DFT results

| Compound | Symmetry | System | Theory | Remark | Result |
|---|---|---|---|---|---|
| Ti3SiC2 | P63/mmc, No. 194 | vacancy-assisted beryllium migration, substituting for Si, as a complex with a vacant Si site | PBEsol on r²SCAN geometries | the same calculation in r2SCAN missed its lab check; diffusion in real samples may be far faster | activation energy of diffusion with equilibrium vacancies (against bulk Si) 3.34 eV |
| RhSi | Pnma, No. 62 | vacancy-assisted palladium migration, substitutional on the Rh site, paired with a Rh vacancy, b < a < c setting, chemical potentials limited by the elemental phases or spontaneous vacancy formation, competing compounds neglected | DFT-r2SCAN | this method missed its lab check; an upper bound; diffusion in real samples may be far faster | activation energy of diffusion with equilibrium vacancies (Rh-rich) 5.86 eV; activation energy of diffusion with equilibrium vacancies (Si-rich) 4.17 eV |
| OsAl | Pm-3m | Sc migration by the vacancy mechanism, on Al's site, paired with a vacancy of Al, rich limits set by the pure elements or spontaneous vacancies, ignoring other compounds | optB86b-vdW on r²SCAN geometries | the same calculation in r2SCAN missed its lab check; an upper bound; diffusion in real samples may be far faster | activation energy of diffusion with equilibrium vacancies (Os-rich) 5.81 eV; activation energy of diffusion with equilibrium vacancies (Al-rich) 6.54 eV |